DFT results

1. gaseous Si(nPr)(OMe)2, name: dimethoxo(propyl)silicon: ωB97M-V without VV10//ωB97X-D3(BJ) (remark: not checked against measurements) electronic contribution to the mean static polarizability 15.5 Å^3
2. gaseous AsF5, name: arsenic pentafluoride: ωB97M-V without VV10//ωB97X-D3(BJ) (remark: not checked against measurements) electronic contribution to the mean static polarizability 4.70 Å^3
3. gaseous AlH2(OEt), name: ethoxodihydridoaluminium: ωB97M-V without VV10//ωB97X-D3(BJ) (remark: not checked against measurements) electronic contribution to the mean static polarizability 8.65 Å^3
4. gaseous ZrOI2, name: diiodooxozirconium: ωB97M-V without VV10//ωB97X-D3(BJ) (remark: not checked against measurements) electronic contribution to the mean static polarizability 16.7 Å^3
5. gaseous BH2(SMe), name: (methanethiolato)borane: ωB97M-V without VV10//ωB97X-D3(BJ) (remark: not checked against measurements) electronic contribution to the mean static polarizability 7.57 Å^3
6. gaseous RhCp(N2), name: (cyclopentadienyl)(dinitrogen)rhodium: ωB97M-V without VV10//ωB97X-D3(BJ) (remark: not checked against measurements; a ground state's spin is unsure) electronic contribution to the mean static polarizability 16.3 Å^3
7. gaseous P(OEt)2, name: diethoxophosphorus: ωB97M-V without VV10//ωB97X-D3(BJ) (remark: not checked against measurements) electronic contribution to the mean static polarizability 13.0 Å^3
8. gaseous TaCl4(NC4H8), name: tetrachloro(pyrrolidino)tantalum: ωB97M-V without VV10//ωB97X-D3(BJ) (remark: not checked against measurements) electronic contribution to the mean static polarizability 23.2 Å^3